First-principles data

| Compound | Symmetry | Case | Theory | Remark | ¹³C Fermi contact term a [MHz] | ¹³C anisotropic hyperfine parameter b (A∥ = a + 2b) [MHz] |
|---|---|---|---|---|---|---|
| 4H-SiC | P6_3mc, #186 | substitutional Mg on the Si site adjacent to substitutional Mg on the Si site (Mg_{Si}–Mg_{Si}), 4H polytype, charge 0, spin 2, on the hexagonal site of Si and the quasi-cubic site of Si, about C1 symmetry, nucleus: C with 3 Si at 1.84 to 1.85 Å and 1 Mg at 2.11 Å, 3.25 Å from the atom with the most spin | r2SCAN on HSE06 geometries | a state with opposed spins is lower; the ground state is unsure; in a test radical the isotropic part was over 25% off the all-electron value | 11.3 | 5.52 |